{"formula": "γ-Nb4N3", "xc": "DFT-r2SCAN", "remark": "metallic, and in good metals electrons carry most of the heat", "electronic thermal conductivity by Wiedemann Franz at 300 K [W/(m K)]": 20, "bulk over shear modulus": 1.93, "longitudinal sound speed [km/s]": 7.85, "transverse sound speed [km/s]": 4.34, "mean sound speed [km/s]": 4.84, "Debye temperature [K]": 631, "minimum lattice thermal conductivity [W/(m K)]": 1.8}
{"formula": "ZnSbF5", "sg": "Cc, no. 9", "xc": "DFT-r2SCAN", "calculated least direct gap [eV]": 4.56, "calculated band gap with spin-orbit coupling [eV]": 4.42}
{"formula": "Rb6AgCl8", "sg": "R-3, no. 148", "xc": "r2SCAN+rVV10", "nearest neighbours (Ag–Cl) [Å]": 2.65, "nearest neighbours (Rb–Cl) [Å]": 3.21}
{"formula": "YAg4Al2", "sg": "I4/mmm, no. 139", "xc": "DFT-r2SCAN", "mean Bader basin volume (Y) [Å³]": 15.8, "mean Bader basin volume (Ag) [Å³]": 21.5, "mean Bader basin volume (Al) [Å³]": 13.0}
{"formula": "Ca3ZnAl3", "sg": "C2/m", "xc": "DFT-r2SCAN", "nearest neighbours (Al–Al) [Å]": 2.62, "nearest neighbours (Zn–Al) [Å]": 2.62, "nearest neighbours (Ca–Al) [Å]": 3.16}
{"formula": "Li2BaGeTeSe3", "sg": "Cm", "xc": "r2SCAN+rVV10", "mean Bader basin volume (Li) [Å³]": 4.3, "mean Bader basin volume (Ba) [Å³]": 27.6, "mean Bader basin volume (Ge) [Å³]": 15.9, "mean Bader basin volume (Te) [Å³]": 47.0, "mean Bader basin volume (Se) [Å³]": 38.8}
{"formula": "ZrTa5C6", "sg": "C2/m", "xc": "DFT-r2SCAN", "interband ε2 (3 eV)": 5.6, "interband ε2 (5 eV)": 16}
{"formula": "ScRuRhSb", "sg": "F-43m, no. 216", "case": "121Sb nuclear gamma resonance (NGR) spectrum", "xc": "DFT-r2SCAN", "isomer shift against InSb (Sb) [mm/s]": 3.39, "quadrupole coupling (Sb) [mm/s]": 0.00}
{"formula": "Cs2Pd2UTe4", "sg": "C2/m, no. 12", "xc": "r2SCAN+rVV10", "states at the Fermi level per eV per atom of its element (Pd 4d)": 0.47, "states at the Fermi level per eV per atom of its element (U 6d)": 0.17, "states at the Fermi level per eV per atom of its element (U 5f)": 0.52, "states at the Fermi level per eV per atom of its element (Te 5s)": 0.008, "states at the Fermi level per eV per atom of its element (Te 5p)": 0.32}
{"formula": "Sc5HfRu6", "sg": "Immm", "xc": "DFT-r2SCAN", "reflectance (450 nm) [%]": 40, "reflectance (550 nm) [%]": 44, "reflectance (633 nm) [%]": 34, "reflectance (650 nm) [%]": 32}
{"formula": "ordered Hf0.5Ti0.5Nb", "sg": "F-43m, no. 216", "xc": "DFT-r2SCAN", "plasma frequency [eV]": 5.79, "rms Fermi velocity [×10⁵ m/s]": 4.53, "resistivity times mean free path [×10⁻¹⁶ Ω m²]": 7.06, "spin polarisation of current [%]": 23}
{"formula": "La4Sb2AsS", "sg": "P2/m, no. 10", "xc": "r2SCAN+rVV10", "energy of formation [eV/atom]": -1.82}
{"formula": "Sn4BiSb3", "sg": "Pm-3m, no. 221", "case": "121Sb nuclear gamma resonance (NGR) spectrum", "xc": "r2SCAN+rVV10", "isomer shift against InSb (Sb) [mm/s]": -1.43, "quadrupole coupling (Sb) [mm/s]": 0.46, "field gradient Vzz (Sb) [×10²¹ V/m²]": -1.05, "field gradient's asymmetry (Sb)": 0.00}
{"formula": "Bi2Sn2Se5", "sg": "P-3m1", "xc": "r2SCAN+rVV10", "bulk over shear modulus": 1.66, "longitudinal sound speed [km/s]": 3.21, "transverse sound speed [km/s]": 1.85, "mean sound speed [km/s]": 2.06, "Debye temperature [K]": 201, "minimum lattice thermal conductivity [W/(m K)]": 0.42}
{"formula": "BeH2Br2", "sg": "C2/c, no. 15", "xc": "r2SCAN + SOC", "valence spin splitting [meV]": 0.00, "valence spin splitting coefficient α [eV Å]": 0.00, "conduction spin splitting [meV]": 0.00, "conduction spin splitting coefficient α [eV Å]": 0.00}
{"formula": "ordered Ba0.5Sr0.5Si2O2N2", "sg": "P1, no. 1", "xc": "DFT-r2SCAN", "hole mass (at 4° from [110]) [m_e]": 2.0, "hole mass (along [1−10]) [m_e]": 3.4, "hole mass (at 4° from the normal to the ab plane) [m_e]": 15}